HSE run on near-interface V_Ge at pseudomorphic Ge on the (001) face of Si, 8.0 Å into the Ge from interface 1, at a site bonded to 4 Ge (remark: one site in one model; this method missed its lab check) finished: vertical transition level relative to the Ge valence band maximum, q = -2 → -1 = 0.15 eV, Franck-Condon shift in the final state of the -2 → -1 charge transition = 0.12 eV, total mass-weighted displacement, -1/-2 = 3.3 amu^½ Å